Calculated properties

Within r2SCAN+rVV10, K4Ac3PuS8 (R-3m) is found to have an energy above hull (E_hull) of 11 meV per atom, an energy of cohesion of 4.85 eV/atom, a crystal density of 4.67 g cm⁻³ and a formation enthalpy with spin-orbit coupling of -2.120 eV/atom.